## trigonal MgHg2PbS4 (magnesium mercury lead sulfide) in P3m1
PBEsol results
average electron effective mass: 0.12 m_0

## rhombohedral scandium aluminate in R3c, +2% axial strain in the [1-100] direction
HSE06 results
computed minimum direct band gap: 6.732 eV

## CdMg3O4 (cadmium magnesium oxide), free-standing 2D crystal
RPBE results
remark: doubtful
ionization potential: 4.67 eV

## orthorhombic Ru3Ir intermetallic in Pmm2, +3% (001) biaxial strain
PBEsol results
density of states N(E) averaged over approximately E_F ± 0.2 eV: 0.924 states/eV per atom

## rhombohedral VCr3Si4 (vanadium chromium silicide) in R3
LDA results
heat of formation: -0.38 eV per atom

## tetragonal KScNb2O6 (potassium scandium niobium oxide) in P4/mmm, at 10 GPa
MACE-MPA-0 (machine-learned potential) results
volume per atom: 12.4 Å^3/atom

## monoclinic Ni4GeSi3 in Pm, +2% axial strain in the [010] direction
PBE+rVV10L results
density of states N(E) averaged over approximately E_F ± 0.2 eV: 0.260 states/eV per atom

## NbSSe, free-standing 2D crystal
PBE results
density of states N(E) averaged over approximately E_F ± 0.2 eV: 0.971 states/eV per atom

## ZrTiO4 in P-4m2
LDA results
remark: doubtful
hole effective mass (harmonic mean over directions): 1.090 m_0

## tetragonal tungsten triselenide in P4/mbm, +1.5% biaxial strain in (001), no Poisson relaxation
GFN1-xTB (tight binding) results
remark: doubtful: it relaxed to a cell whose proportions differ from the given one's by over 8%
total energy per atom referenced to zero strain: 1.061 meV/atom
mean in-plane normal stress in the tension-positive convention: 0.329 GPa

## monoclinic Hf3Zr2TiN6 (hafnium zirconium titanium nitride) in C2/m
PET-OMAD-S (machine-learned potential) results
volume per atom: 11.2 Å^3/atom

## rock salt indium(III) nitride
PBEsol results
polycrystalline longitudinal sound velocity: 6.123 km/s
polycrystalline shear wave velocity: 3.510 km/s
Debye temperature from elastic constants: 499.4 K
observed: InN (P63mc): Debye temperature 660 K (calorimetric, fit over narrow temperature range, heat capacity Debye fit)

## MnSiS3, free-standing 2D crystal
LDA results
DOS at the Fermi level: 0.439 states/eV per atom
spin polarisation in the vicinity of the Fermi level: -40.38 %
highest spin magnetic moment among all atomic sites: 2.228 μ_B

## SnSb2Te4, free-standing 2D crystal
PBEsol results
computed band gap: 0.56 eV

## Mg4PbSiO8 in F-43m
PBEsol results
bulk elastic modulus: 148 GPa

## half-Heusler YNiBi in F-43m, +3% biaxial strain in the (001) plane, other dimensions held
HSE06 results
computed band gap: 0.18 eV

## Sb2SeTe2, free-standing 2D crystal, ε_biax = +3.6% in plane
PET-OMat-S (machine-learned potential) results
total energy per atom referenced to zero strain: 17.37 meV/atom
mean normal membrane stress (tension positive): 2.302 N/m

## HfO2 in Pca21
PBEsol results
average electron effective mass: 1.85 m_0

## tetragonal Ga2AlNSb2 in I-4m2, +2% biaxial strain in (110), no Poisson relaxation
PBE results
average nearest-neighbor distance: 2.428 Å
shortest bond length from Sb to its first coordination sphere: 2.647 Å
distance from Sb to its farthest first-shell neighbor: 2.693 Å

## hexagonal WMoTe4 (tungsten molybdenum telluride) in P-6m2
r2SCAN results
remark: doubtful: it includes the strain energy of another functional's geometry
heat of formation: -0.21 eV per atom

## trigonal Ag2CeAs2 (silver cerium arsenide) in P-3m1, -0.5% (10-10) biaxial strain
PBE results
total energy per atom referenced to zero strain: 0.541 meV/atom
mean in-plane normal stress in the tension-positive convention: -0.664 GPa

## tetragonal La2Cr7Ni intermetallic in I4_1md
PBE results
unit-cell parameter a: 5.682 Å
c: 20.49 Å

## tetragonal BaPbTi2O6 (barium lead titanium oxide) in I4mm, +1.6% (001) biaxial strain
PET-OMat-S+D3(BJ) (machine-learned potential) results
total energy per atom referenced to zero strain: 4.497 meV/atom
mean in-plane normal stress in the tension-positive convention: 3.584 GPa

## monoclinic VPtTe4 (vanadium platinum telluride) in P2/m, -2% (001) biaxial strain
PBE+D3(BJ) results
unit-cell parameter a: 5.512 Å
b: 3.753 Å
c: 6.997 Å
crystal density: 8.684 g/cm3
average nearest-neighbor distance: 2.683 Å
shortest bond length from V to its first coordination sphere: 2.690 Å